Simulation summary

compound	symmetry	system	functional	result
Sc2Sn3Br12	P21/m	-	HSE06 hybrid DFT	calculated energy gap 3.36 eV
Rb5Mn2O8(O2)2	P21/m	-	r2SCAN meta-GGA	mean atomic volume 20.8 Å^3/atom
ScAl2N3	P-3m1	-	r2SCANh	calculated E_g^dir 3.31 eV; calculated density 4.22 g/cm³; formation energy with respect to competing phases 207 meV/atom
KGaMo3O8	P63mc	-	r2SCAN meta-GGA	calculated E_g^dir 1.06 eV
GdRhO3	Pnma	-	r2SCAN meta-GGA	mean atomic volume 11.7 Å^3/atom
β-Li3VO4	-	-	r2SCAN meta-GGA	E_ST(h⁺) 0.62 eV; self-trapped hole level depth 1.77 eV
CsRbBa3PtHfTa2O13	Cmcm	-	HSE06 hybrid DFT	calculated energy gap 2.90 eV
BaCaNi3Ge2	Pmma	(100) surface, no spin	r2SCAN meta-GGA	surface energy σ 1.05 J m-2
Li2Ca2Mg2Sn2Te7	R-3m	-	r2SCAN meta-GGA	magnetic moment per atom 0.00 μB per atom
Co4AgSb12(1 1 0) surface	Im-3	non-spin-polarized	r2SCAN meta-GGA	surface energy σ 0.82 J m-2
wurtzite MnSe	-	-	r2SCAN+rVV10	CBM effective mass 2.10 m_e
SiNF	P-3m1	-	vdW-DF-cx	calculated density 2.82 g/cm³; formation energy with respect to competing phases 123 meV/atom